With r²SCAN-D4//ωB97X-D3(BJ), we obtain for the gas-phase dissociative electron attachment e⁻ + InF3(py) → InF2(py)⁻ (as loosely held pieces) + F (py: pyridine) (remark: not checked against measurements) a thermochemical threshold at 0 K of 2.34 eV.
Calculations on one Ne atom on free-standing graphene with a six-atom hole (one ring) (at the transition state for passing through) with r²SCAN+rVV10 yield a guest–midplane distance of 0.04 Å, a lateral dist. to defect center of 0.00 Å, a net atomic charge of Ne from Bader analysis of -0.04 e, a minimum Ne(guest)–C(sheet) distance of 2.93 Å, an enlargement of the opening, measured as the mean in-plane movement of the guest's nearest neighbours away from it of 0.01 Å and a maximum atomic displacement in the sheet of 0.01 Å.
Calculations on Si at the Σ3(111)[1-10] coherent twin boundary in fcc Cu (substitutional (Cu replaced), solute loading 1.51 atoms per nm²) with DFT (r2SCAN) (remark: the solute's site lies off the boundary plane) yield a minimum Si-Cu internuclear distance of 2.52 Å, a net atomic charge of the Si solute from Bader analysis of 0.09 e and a solute-induced expansion normal to the boundary (relative to the clean boundary) of 0.00 Å.
With r²SCAN+rVV10, we obtain for Lu-substituted wurtzite Ga0.75Sc0.25N (12.5% cation-site substitution) (stress-free, Ga30Sc12Lu6N48 SQS supercell, one configuration) (remark: not checked against measurements) a square of the thickness-mode electromechanical coupling factor k_t of 16.4 %.
Calculations on a Si atom (bonded to 2 O at 1.65 to 1.66 Å and 2 Si at 2.34 to 2.38 Å; 0.5 Å into the Si from the interface) in a stack of (001)Si/HfO2 structure with HSE06 ΔSCF (remark: atoms' shifts narrowly missed their lab check; one small model of the interface; the frozen core made Si's shifts 12% too large in test molecules) yield a ΔE_B(Si 2p) referenced to the average line position inside the silicon of 1.67 eV.
Calculations on the formation of PtH(OH)Cl2(CO) from PtCl2(CO) and H2O by gas-phase oxidative addition with transition-state theory with Eckart tunneling on CCSD(T)//ωB97X-D3(BJ) (remark: the same calculation in ωB97M-V missed its lab check on rates; may be far slower at low pressure; the pair may be trapped as a complex; its basis overbinds saddles with such heavy atoms, so the barrier is probably too low) yield a log₁₀[k_∞(100 °C)/(cm³ molec⁻¹ s⁻¹)] of -24.9, a log₁₀[k_∞(200 °C)/(cm³ molec⁻¹ s⁻¹)] of -22.5, a log₁₀[k_∞(300 °C)/(cm³ molec⁻¹ s⁻¹)] of -20.8 and a log₁₀[k_∞(400 °C)/(cm³ molec⁻¹ s⁻¹)] of -19.6.
With RPBE//r²SCAN+rVV10, we obtain for the reaction Al(HCOO)* + 2 F* → Al vacancy + AlF2(HCOO)(g) at a top Al atom (originally bonded to 3 F and 3 O) on fluorinated α-Al2O3(0001), with 10.2 F per nm² (in a rebuilt form of the surface, 1.37 nm² cell) (remark: not checked against measurements; the starting site has a lower form; the surface has many rebuilt forms, and lower ones may exist) an energy cost of releasing the etch product from the surface into the gas phase of 2.91 eV.
With rev-vdW-DF2, we obtain for the band of the wag of SiH2 bonded to I and N (one mode per cell) at the reacting site after the step N-H* + SiH2I2 → N-SiH2I* + HI on β-Si3N4(0001) with 6.0 NH2/nm² and 6.0 NH/nm² (A_cell = 1.5 nm²) (remark: such values missed their lab check in r2SCAN+rVV10; the product may have lower forms) a wave number (harmonic) of 818 cm⁻¹.